{"compound": "N diffusion along the Σ19 (116)[1-10] symmetric tilt grain boundary in bcc Mo", "method": "r2SCAN", "remark": "this method missed its lab check", "segregation energy from the Mo lattice interior, most stable bulk site as reference (negative = stable segregation) [eV]": -2.07}